the reaction Si2H6* → SiH3SiH2* + H* on Mo(110) precovered with 4.5 N(CH3)2 per nm², 1.12 nm² cell | harmonic transition-state theory on r2SCAN+rVV10//rev-vdW-DF2 (remark: the same calculation in rev-vdW-DF2 missed its lab check on clean surfaces' barriers; the saddle is mainly another motion than the bond's breaking) | log10 of the reaction probability per collision from the gas (300 °C, if the layer doesn't block it): -8.9